DFT results

Ta in an interstitial position (Ta_i) in baddeleyite-type HfO2 (charge +2, spin 1/2, about C1 symmetry, nucleus: Hf with 7 O at 2.11 to 2.24 Å and 1 Ta at 2.76 Å, 2.76 Å from the atom with the most spin) was studied in HSE (remark: hardly checked against measurements for such a metal; the isotropic part lacks core polarization), where its ¹⁷⁷Hf Fermi contact hyperfine interaction equals 48.0 MHz and its ¹⁷⁷Hf anisotropic hyperfine parameter b (A∥ = a + 2b) equals 9.72 MHz.